crystal & space group & case & functional & result \\
\hline
InGaAlAs3 & Cm & - & DFT-PBE & shortest interatomic distance 2.478 Å \\
hcp elemental cadmium & P6_3/mmc & substitutional In, 1/36 substitution & PET-MAD-S 1.6 (machine-learned potential) & ΔE_sub 0.17 eV \\